Calculated properties

1. ZrMgLi$_{2}$SeS$_{3}$ (No. 6): QSGW calculated bandgap 1.98 eV
2. Bi$_{2}$CuO$_{4}$ (copper bismuth oxide) (No. 139), (100) surface, film 5.9 angstroms in thickness: HISS calculated bandgap 0.00 eV; vs experimental value: Bi2CuO4 (P4/ncc): band gap = 1.8 eV (p-type)